{"compound": "aqueous equilibrium [Ce(OH)(H2O)7]³⁺ ⇌ [CeO(H2O)6]²⁺ + H2O + H⁺", "method": "PBE0-D3(BJ)/SMD//B3LYP-D4 with no outer waters and a literature proton hydration energy", "remark": "the same calculation in ωB97M-V/SMD missed its lab check; the method's mean absolute error on like measurements is 4.1 log units", "−log₁₀ K_a (T = 25 °C)": -4.8}
{"compound": "amorphous In-Ga-Zn oxide (In:Ga:Zn = 3:1:2)", "system": "In atom (bonded to 5 O; 3.38 Å from the defect) at an O vacancy holding one H (charge -1; as H on metal; the missing O was bonded to 4 In; nearest metals In at 1.9 Å, In at 2.0 Å, In at 2.3 Å, In at 2.3 Å and Ga at 3.5 Å)", "method": "DFT (r2SCAN)", "remark": "such values missed their lab check, which had only other elements; a learned potential made the glass; metals trap two of the electrons, and in HSE06 such forms are almost never as stable as charge +1", "¹¹⁵In nuclear quadrupole coupling constant (C_Q) [MHz]": -150, "quadrupolar asymmetry": 0.66}
{"compound": "gas-phase reaction [In(NEtMe)3]2 → 2 In(NEtMe)3", "method": "ωB97M(2)//PBE0-D3(BJ)", "remark": "not checked against measurements", "ΔH_diss(298 K) [kJ/mol]": 197.0}
{"compound": "freestanding (001)-oriented tetragonal HfO2 (P42/nmc) thin film with a thickness of 2 cation layers", "system": "indexing cell: 3.6 × 3.6 × 5.2 Å, surface substitution: O → 2 F, count on each face: 2 per 25 Å² cell", "method": "one-shot HSE06 on r2SCAN+rVV10 orbitals and geometries", "remark": "not checked against measurements; the film left that phase as it relaxed, and what it became depends on the search; the k-mesh can miss a band edge", "mean IE of the two faces [eV]": 8.84, "E_ea averaged over the two sides [eV]": 2.17, "calculated band gap E_g (counting any surface states) [eV]": 6.67}
{"compound": "LuNi4B", "space_group": "P6/mmm", "method": "hybrid DFT (HSE06)", "remark": "not checked against measurements; this method has a lower state, which isn't used", "ρ₀λ product along a (constant mean free path approximation) [×10⁻¹⁶ Ω m²]": 25.5, "ρ₀λ product along c (constant mean free path approximation) [×10⁻¹⁶ Ω m²]": 9.40, "directionally averaged resistivity–mean free path product, constant-λ approximation [×10⁻¹⁶ Ω m²]": 16.2}
{"compound": "bare ruthenium (0001) substrate", "system": "band of the symmetric Ru-F stretch of F bonded to three Ru (one mode per cell) at the reacting site before the step F* + BF2* → BF3 (earlier: BF3 dissociates at its bond to F), in-plane cell area of 1.0 nm²", "method": "DFT (PBEsol)", "mean length of the bonds involved in the stretch [Å]": 2.239}
{"compound": "dissociation of SiCl3OCH(CH2N(CH3)2)(CH3)* into SiCl2OCH(CH2N(CH3)2)(CH3)* and Cl* on Si-terminated NiSi2(111)", "method": "rev-vdW-DF2", "remark": "this method missed its lab check", "E_a from the adsorbed reactant [eV]": 0.55, "TS energy vs. gas-phase reactant [eV]": -0.60}
{"compound": "amorphous indium gallium zinc oxide with an atomic ratio of In:Ga:Zn = 1:3:6", "system": "Zn atom (neighbours O at 1.91, 1.94 and 2.08 Å; nearest metal Zn at 3.00 Å; 1.86 Å from the defect) at an O vacancy (charge +1; the missing O was bonded to 1 In, 1 Ga and 2 Zn; nearest metals Zn at 1.8 Å, Zn at 1.9 Å, Ga at 2.3 Å, In at 2.5 Å and Zn at 2.8 Å)", "method": "LAK on r2SCAN geometries", "remark": "a learned potential made the glass; this form is never the stable one in HSE06", "N_s↑ − N_s↓ in the atom's PAW sphere [electrons]": 0.054, "p component of the local spin magnetization in the PAW sphere [electrons]": 0.051, "local d spin magnetization in the PAW sphere [electrons]": 0.004}